DFT results

Calculations on a film with its surfaces parallel to the (10-10) planes of YZn<sub>2</sub>Ga (thickness t ≈ 7 Å (ordered-cell indices)) with SG4 yield a work function of 2.98 eV. Calculations on the (10-10) surface of hexagonal Hf<sub>3</sub>RhAu<sub>2</sub>Al<sub>3</sub> (P-62m) (17.3 Å thick film) with r²SCAN yield a work function of 3.66 eV. With vdW-DF-cx, we obtain for the (10-10) surface of hexagonal ZrCoGa (P-62m) (19.8 Å thick film) a work function of 3.75 eV. Calculations on the (100) surface of tetragonal Pd<sub>2</sub>ZnIn<sub>2</sub> (P4/mbm) (10.3 Å thick film) with optPBE-vdW yield a work function of 4.59 eV. With GGA-PBEsol, we obtain for the (100) surface of orthorhombic Ba<sub>2</sub>GaAsP (Pmmn) (6.4 Å thick film) a work function of 3.18 eV. Calculations on the (11-20) surface of Ru2Co3Ni (P3m1) (7.8 Å film) with HSE (remark: doubtful) yield a work function of 4.27 eV. With r²SCAN, we obtain for the (100) surface of ScHf2Si2 (P4/mbm) (14.0 Å film) a work function of 3.72 eV. With LDA, we obtain for the (11-20) surface of hexagonal SrAgCu (P-6m2) (13.4 Å thick film) a work function of 3.00 eV. Calculations on the (010) surface of Y2Rh2In (Immm) (11.6 Å film) with r²SCAN+D3(BJ) yield a work function of 3.68 eV. With GGA-PBEsol, we obtain for the (001) surface of cubic K<sub>3</sub>WS<sub>4</sub> (I-43m) (15.2 Å thick film) a work function of 3.22 eV. With r²SCAN, we obtain for the (110) surface of Au3Cu (Pmmm) (6.1 Å film) a work function of 5.05 eV. Calculations on the (101) surface of Ta5Nb4Pt (P4/mmm) (9.6 Å film) with r²SCAN yield a work function of 3.56 eV. Calculations on a (100)-oriented surface of SmAu2Si2 (samarium gold silicide) (I4/mmm, tetragonal) (4.3 Å film) with HSE yield a work function of 4.11 eV. Calculations on a film with its surfaces parallel to the (10-10) planes of LaRhGa (roughly 12 angstroms thick, using the ordered phase's crystallographic axes, outermost lanthanum atoms replaced by zirconium) with r²SCAN yield a work function of 3.64 eV. Calculations on the (100) surface of orthorhombic InAlAsSb (Pmmn) (7.5 Å thick film) with HSE (remark: doubtful) yield a work function of 4.25 eV. Calculations on the (100) surface of monoclinic NiCu<sub>5</sub> (C2/m) (3.8 Å thick film) with r²SCAN yield a work function of 4.51 eV. With vdW-DF-cx, we obtain for a film with its surfaces parallel to the (100) planes of HfZrTa<sub>2</sub>Si<sub>2</sub> (thickness: approx. 8 Å) a work function of 3.73 eV. Calculations on the (11-20) surface of YPd2ZnGa2 (P-3m1) (8.5 Å film) with r²SCAN+SOC yield a work function of 4.29 eV. Calculations on a film with its surfaces parallel to the (010) planes of Ru<sub>2</sub>PtGa<sub>3</sub> (film thickness ~13 Å, {110}-oriented with respect to the parent cubic axes, Ir in place of the outermost Ru) with GGA-PBEsol yield a work function of 4.96 eV. With GGA-PBEsol, we obtain for the (001) surface of tetragonal VO (P4/nmm) (17.9 Å thick film) a work function of 2.84 eV. With HSE, we obtain for the (11-20) surface of trigonal NiAuSnSb (P3m1) (8.2 Å thick film) a work function of 4.70 eV. Calculations on the (110) surface of tetragonal WFePt<sub>2</sub> (P4/mmm) (3.8 Å thick film) with r²SCAN+rVV10 yield a work function of 4.88 eV. Calculations on the (11-20) surface of trigonal HfZr<sub>3</sub>Sb<sub>2</sub>P<sub>2</sub> (P3m1) (9.5 Å thick film) with AM05 yield a work function of 3.71 eV. Calculations on the (110) surface of HfNbMnCo (F-43m) (8.7 Å film) with r²SCAN+rVV10 yield a work function of 4.37 eV. Calculations on the (010) surface of monoclinic Ti<sub>2</sub>HfMoC<sub>4</sub> (C2/m) (4.6 Å thick film) with r²SCAN+SOC yield a work function of 3.96 eV. With GGA-PBEsol, we obtain for the (11-20) surface of CrWCN (P3m1) (7.0 Å film) a work function of 4.69 eV. Calculations on the (100) surface of tetragonal BaPtPdIn<sub>2</sub> (P4/nmm) (9.5 Å thick film) with GGA-PBEsol (remark: doubtful: the cells may differ in a second way, such as a distortion that only some of them made, so their differences needn't come from the stated change) yield a work function of 3.52 eV. Calculations on the (001) surface of monoclinic TiNb<sub>10</sub> (C2/m) (18.5 Å thick film) with r²SCAN+D3(BJ)-ATM yield a work function of 3.69 eV. Calculations on the (001) surface of tetragonal ZrVGe (I4/mmm) (21.6 Å thick film) with GGA-PBEsol yield a work function of 3.05 eV. Calculations on the (10-10) surface of hexagonal Ag<sub>2</sub>V<sub>3</sub>S<sub>6</sub>Se (P-62m) (14.1 Å thick film) with HSE yield a work function of 4.84 eV. With optB86b-vdW, we obtain for the (101) surface of tetragonal Ca<sub>2</sub>ScPd<sub>3</sub> (P4/mmm) (9.6 Å thick film) a work function of 3.46 eV. Calculations on the (110) surface of cubic Rh<sub>2</sub>NiGe (Fm-3m) (4.2 Å thick film) with r²SCAN yield a work function of 4.70 eV.